Simulation summary

HfAg<sub>2</sub>Cs<sub>2</sub>Se<sub>4</sub> (space group C222)
functional: r²SCAN
calculated minimum direct energy gap: 2.688 eV

Rb<sub>3</sub>KI<sub>4</sub> (space group Cmmm)
functional: PBEsol
calculated minimum direct energy gap: 3.791 eV

sodium gallate (space group R-3m)
functional: TASK
calculated minimum direct energy gap: 3.870 eV

C18H24N2O4 (space group P-1), at 1 GPa
functional: r2SCAN0
calculated minimum direct energy gap: 2.434 eV

SnGeS<sub>2</sub>Se<sub>2</sub> (space group Cm), ε<sub>biax</sub> = +2% in the (100) plane
functional: HSE06+D3
calculated minimum direct energy gap: 1.435 eV
hole effective mass (harmonic mean over directions): 0.559 m0
strain energy per atom: 8.882 meV per atom
mean in-plane stress (negative in compression): 2.980 GPa

HfZn<sub>4</sub>GeO<sub>8</sub> (space group C2/m)
functional: HSE06
calculated minimum direct energy gap: 3.626 eV
median energy of optical excitations: 11.44 eV

SnCd<sub>3</sub>Pb<sub>2</sub>S<sub>6</sub> (space group P3m1), constrained to the Pb<sub>2</sub>Cd<sub>3</sub>SnSe<sub>6</sub> lattice
functional: MS-PBEl
remark: doubtful: a control may not isolate what it is meant to, or may not be quite as described
calculated minimum direct energy gap: 0.987 eV

BaClI (space group C2/m)
functional: LDA (VWN)
calculated minimum direct energy gap: 4.302 eV